{"formula": "Be3Sb2P4", "sg": "P21/m", "xc": "r²SCAN+rVV10", "atomic volume [A^3/atom]": 19.4}